Calculated properties

an antiparallel bilayer of boron phosphide on WS2 midway between AbA Ba and AbA Cb stacking (sites lettered from the bottom, anions in capitals, strained to a common lattice) was studied in rev-vdW-DF2 (remark: not checked against measurements; sensitive to the choice of valence shells), where its energy relative to AbA Ba stacking equals -5.28 meV per unit cell and its interlayer distance between facing atomic planes equals 3.432 Å.